Calculated properties

crystal  space group  functional  result
tetragonal KNaCa3Co8Ge8  I4mm  r2SCAN+rVV10  density 5.68 g cm⁻³; decomposition energy ΔEd (compound minus competing phases) 42 meV atom⁻¹; cohesive energy (E_coh) 4.16 eV atom⁻¹; Fermi-level density of states 0.35 per eV per atom
orthorhombic TiTa2Si6  Cmcm  r2SCAN+rVV10  magnetic moment 0.00 μB per atom